[GGA-PBEsol] Au2Rb2I5Cl (space group Cm): energy of mixing from RbAuI3 and RbAuCl3 in the C2/m structure = 1.040 meV/atom